{"compound": "Ga substituting for Al at the Σ9 (221)[1-10] symmetric tilt grain boundary in fcc Al", "system": "one Ga atom per 0.48 nm² of boundary, pulled along its normal at 0 K with the lateral lattice held, 80-site bicrystal 5.6 Å across at its narrowest with boundaries 14 Å apart", "method": "RPBE", "remark": "not checked against measurements; the clean boundary rearranged before its highest stress; too small to tell from the scatter between runs", "theoretical tensile strength change compared with the solute-free boundary [%]": -2.5}
{"compound": "Ta substituting for Cu at the Σ5 (310)[001] symmetric tilt grain boundary in fcc Cu", "system": "one Ta atom per 0.20 nm² of boundary, pulled along its normal at 0 K with the lateral lattice held, 40-site bicrystal 3.6 Å across at its narrowest with boundaries 12 Å apart", "method": "RPBE", "remark": "not checked against measurements", "theoretical tensile strength change compared with the solute-free boundary [%]": 32.3}